Computed values

1. rock-salt MgO, Bi substituting for Mg, q = +3: DFT-r2SCAN isotropic on-site force constant of Bi 39.0 eV/Å²